tetragonal RbMnSe2 [I-4m2], neutral Rb vacancy (V(Rb)), cell size N_atoms = 36
functional: PBEsol
avg. 1NN radial relaxation around the defect (+ outward, − inward): 0.032 Å
displacement d_max of the most displaced host atom: 0.194 Å

orthorhombic In4GaAs4Sb [Imm2], neutral As vacancy (V(As)) (site 2 of 4), cell size N_atoms = 30
functional: r²SCAN
avg. 1NN radial relaxation around the defect (+ outward, − inward): -0.185 Å
displacement d_max of the most displaced host atom: 0.847 Å

tetragonal Rb2NbBr4I2 [I4/mmm], neutral Rb vacancy (V(Rb)), cell size N_atoms = 36
functional: r²SCAN
avg. 1NN radial relaxation around the defect (+ outward, − inward): 0.021 Å
displacement d_max of the most displaced host atom: 0.064 Å

Hf3Co2Ni2Si5 [Pmm2], neutral Si-on-Co antisite (next to 2 Hf and 6 Si), 24-atom cell
functional: r²SCAN
avg. 1NN radial relaxation around the defect (+ outward, − inward): 0.183 Å
displacement d_max of the most displaced host atom: 0.457 Å

trigonal WSnS4 [P-3m1], neutral Sn vacancy (V(Sn)), cell size N_atoms = 48
functional: r2SCAN+D3(BJ)
avg. 1NN radial relaxation around the defect (+ outward, − inward): 0.015 Å
displacement d_max of the most displaced host atom: 0.055 Å

rhombohedral VTa2NbC4 [R3m], neutral Nb vacancy (Vac(Nb)), cell size N_atoms = 32
functional: r²SCAN
avg. 1NN radial relaxation around the defect (+ outward, − inward): 0.021 Å
displacement d_max of the most displaced host atom: 0.149 Å

cubic Cr2Ir [Fd-3m], neutral Ir vacancy (V(Ir)), cell size N_atoms = 24
functional: r²SCAN
avg. 1NN radial relaxation around the defect (+ outward, − inward): -0.018 Å
displacement d_max of the most displaced host atom: 0.034 Å

monoclinic Ge4Si9C [Cm], neutral Si vacancy (V(Si)) (site 9 of 9), cell size N_atoms = 28
functional: PBEsol
avg. 1NN radial relaxation around the defect (+ outward, − inward): -0.250 Å
displacement d_max of the most displaced host atom: 0.532 Å

triclinic Pt2Pd4GeSi2 [P1], neutral Pd on the Pt site (Pd(Pt)) (3-fold site), cell size N_atoms = 27
functional: r²SCAN
avg. 1NN radial relaxation around the defect (+ outward, − inward): 0.030 Å
displacement d_max of the most displaced host atom: 0.109 Å

hexagonal CaZnSi [P63/mmc], neutral Zn vacancy (V(Zn)), cell size N_atoms = 24
functional: r²SCAN
avg. 1NN radial relaxation around the defect (+ outward, − inward): 0.022 Å
displacement d_max of the most displaced host atom: 0.062 Å

orthorhombic Hf2Ti2Al3 [Cmmm], neutral Al on the Hf site (Al(Hf)), cell size N_atoms = 28
functional: r²SCAN
avg. 1NN radial relaxation around the defect (+ outward, − inward): 0.002 Å
displacement d_max of the most displaced host atom: 0.041 Å

inverse spinel NiAl2O4 [Imma], neutral Ni on the Al site (Ni(Al)) (6-fold site), cell size N_atoms = 28
functional: r²SCAN
avg. 1NN radial relaxation around the defect (+ outward, − inward): 0.104 Å
displacement d_max of the most displaced host atom: 0.157 Å